DFT results

Formula  Symmetry  Case  Method  Width W of the frontier d bands [eV]  Strongest hopping in the frontier d bands [eV]  Spread of the frontier d orbitals' levels [eV]
MgO₃V  No. 63  bands: r2scan  r2SCAN  0.75  0.125  0.00